Calculated properties

At the HSE06 hybrid DFT level, La4RhAg3 (Pmm2) (-2.25% biaxial strain in the (100) plane, other dimensions held) shows a calculated E_g of 0.0 eV.